ωB97M-V//r2SCAN+rVV10 predicts that the reaction [C2H2N3]* + Mo(CO)6 → [C2H2N3]Mo(CO)5* + CO at a full inhibitor layer of 1,2,4-triazole (bound by triazole + OH* → C2H2N3* + H2O; 2.7 per nm²) on amorphous Al2O3 with 7.2 OH per 100 Å² of surface (1.11 nm² cell) (remark: not checked against measurements; an unconfirmed saddle; one patch of a glass that a learned potential made; the slab has a lower form) has a transition-state energy (relative to the separated reactants) of 0.87 eV and an activation barrier (from the adsorbed state) of 1.75 eV.
ωB97M-V//r2SCAN+rVV10 gives the reaction Ru(dmbd)(CO)3 → Ru(dmbd)(CO)2* + CO (Ru(dmbd)(CO)3 = tricarbonyl(2,3-dimethylbutadiene)ruthenium) at a full inhibitor layer of trimethoxy(propyl)silane (bound by Si(nPr)(OMe)3 + H* → SiC5H13O2* + CH4O; 2.8 per nm²) on amorphous SiO2 with 4.1 OH per 100 Å² of surface (1.45 nm² cell) (remark: not checked against measurements; from a constrained structure, not a true saddle; one patch of a glass that a learned potential made; the slab has a lower form) a transition-state energy (relative to the separated reactants) of 3.95 eV and an activation barrier (from the adsorbed state) of 4.62 eV.
rev-vdW-DF2//r2SCAN+rVV10 gives the reaction [C2H3O2]* + Ru(dmpd)2 → dmpd* + [C2H3O2]Ru(dmpd)* (Ru(dmpd)2 = bis(2,4-dimethylpentadienyl)ruthenium) at a full inhibitor layer of acetic acid (bound by AcOH → C2H3O2* + ½ H2; 7.6 per nm²) on clean ruthenium (0001) surface (1.57 nm² cell) (remark: not checked against measurements; a surface atom is drawn up, over an unknown barrier; from a constrained structure, not a true saddle; its electronic state is in doubt) a transition-state energy (relative to the separated reactants) of 8.20 eV and an activation barrier (from the adsorbed state) of 8.64 eV.
rev-vdW-DF2//r2SCAN+rVV10 gives the reaction HfCpCl3 → Hf(C5H5)Cl2* + Cl* (HfCpCl3 = trichloro(cyclopentadienyl)hafnium) at a full inhibitor layer of acetic acid (bound by AcOH → C2H3O2* + ½ H2; 7.4 per nm²), less one molecule per cell, on bare W(110) (1.48 nm² cell) (remark: not checked against measurements; its electronic state is in doubt; the inhibitors move aside, over an unknown barrier) a transition-state energy (relative to the separated reactants) of 2.22 eV and an activation barrier (from the adsorbed state) of 2.57 eV.
r2SCAN+rVV10 gives the reaction Mo(CO)6 → Mo(CO)5* + CO at a full inhibitor layer of butanal (bound by butanal → C4H8O*; 0.9 per nm²) on a-Si3N4 surface bearing 4.3 NH2 groups and 4.3 NH groups per nm² (1.16 nm² cell) (remark: not checked against measurements; its edge-sharing tetrahedra may be unusually reactive; one patch of a glass that a learned potential made; the slab has a lower form) a transition-state energy (relative to the separated reactants) of 0.58 eV, an activation barrier (from the adsorbed state) of 1.17 eV, a shift of the transition-state energy by the inhibitor (inhibited less uninhibited surface, each at its best site) of 0.04 eV, a reaction energy (from the separated reactants to the adsorbed products) of 0.02 eV and a reaction energy (from the separated reactants to the separated products) of 0.17 eV.
r2SCAN+rVV10 predicts that the reaction O-H* + HfCp(NMe2)3 → O-Hf(C5H5)(NMe2)2* + HNMe2 (HfCp(NMe2)3 = (cyclopentadienyl)tris(dimethylamido)hafnium) at a full inhibitor layer of acetic acid (bound by AcOH + OH* → C2H3O2* + H2O; 6.7 per nm²), less one molecule per cell, on amorphous HfO2 with 6.7 OH per 100 Å² of surface (1.19 nm² cell) (remark: not checked against measurements; a surface atom is drawn up, over an unknown barrier; from a constrained structure, not a true saddle; one patch of a glass that a learned potential made; the top may be a constrained point on the way into the layer) has a transition-state energy (relative to the separated reactants) of 1.69 eV and a shift of the transition-state energy by the inhibitor (inhibited less uninhibited surface, each at its best site) of 3.42 eV.
r2SCAN+rVV10 predicts that the reaction O-H* + Ru(EtCp)2 → O-Ru(EtCp)* + EtCpH (Ru(EtCp)2 = bis(ethylcyclopentadienyl)ruthenium) at a full inhibitor layer of (dimethylamino)trimethylsilane (bound by SiMe3(NMe2) + H* → SiC3H9* + C2H7N; 3.9 per nm²) on amorphous Ta2O5 with 4.7 OH per 100 Å² of surface (1.27 nm² cell) (remark: not checked against measurements; from a constrained structure, not a true saddle; one patch of a glass that a learned potential made; the slab has a lower form) has a transition-state energy (relative to the separated reactants) of 6.03 eV and a shift of the transition-state energy by the inhibitor (inhibited less uninhibited surface, each at its best site) of 5.90 eV.
optB88-vdW//r2SCAN+rVV10 predicts that the reaction Hf(OiPr)4 → C12H27HfO4* + H* (by C-H scission; Hf(OiPr)4 = tetraisopropoxohafnium) at a full inhibitor layer of aniline (bound by aniline → C6H6N* + ½ H2; 5.4 per nm²), less one molecule per cell, on clean copper (111) surface (1.48 nm² cell) (remark: not checked against measurements) has a transition-state energy (relative to the separated reactants) of 0.77 eV, an activation barrier (from the adsorbed state) of 1.97 eV, a shift of the transition-state energy by the inhibitor (inhibited less uninhibited surface, each at its best site) of 1.47 eV and a reaction energy (from the separated reactants to the adsorbed products) of 0.38 eV.